{"formula": "AlC4V4", "sg": "I4/m, No. 87", "case": "(001) slab", "xc": "GGA-PBEsol", "surface energy γ [J m-2]": 1.76}
{"formula": "Bi5Cd2In2Li5", "sg": "C2/m, No. 12", "case": "(60-1) slab", "xc": "r²SCAN+rVV10", "surface energy γ [J m-2]": 0.34}
{"formula": "C2Hf3Ir", "sg": "P63/mmc, No. 194", "case": "(20-21) slab", "xc": "r²SCAN", "surface energy γ [J m-2]": 2.04}
{"formula": "Mn3Pd", "sg": "Immm, No. 71", "case": "(111) slab", "xc": "r²SCAN", "surface energy γ [J m-2]": 1.53}
{"formula": "CaCO3", "sg": "P-1", "case": "(001) surface", "expt.": "CaCO3 (R-3c): surface energy 0.23 J/m² (single crystal, solid-vapour)", "xc": "r²SCAN", "surface energy γ [J m-2]": 0.42}
{"formula": "LaN2Ti", "sg": "P4/nmm, No. 129", "case": "(111) slab", "xc": "GGA-PBEsol", "surface energy γ [J m-2]": 1.44}
{"formula": "silver(I) selenite", "sg": "P21/c, No. 14", "case": "(102) slab", "xc": "r²SCAN+rVV10", "surface energy γ [J m-2]": 0.59}
{"formula": "Ba4Mn2O11Ti2", "sg": "P42/mmc, No. 131", "case": "(101) slab", "xc": "r²SCAN", "surface energy γ [J m-2]": 0.98}
{"formula": "MoMnFe", "sg": "P4122", "case": "(103) surface", "xc": "r²SCAN", "surface energy γ [J m-2]": 2.45}
{"formula": "titanium monoarsenide", "sg": "P63/mmc, No. 194", "case": "(10-11) slab", "xc": "GGA-PBEsol", "surface energy γ [J m-2]": 1.45}
{"formula": "PdS2O7", "sg": "P-4n2", "case": "(201) surface", "xc": "r²SCAN+rVV10", "remark": "perhaps lowered by a distortion", "surface energy γ [J m-2]": 0.42}
{"formula": "CuNiSc2", "sg": "P21/m, No. 11", "case": "(101) slab, nonmagnetic calculation", "xc": "r²SCAN", "surface energy γ [J m-2]": 1.39}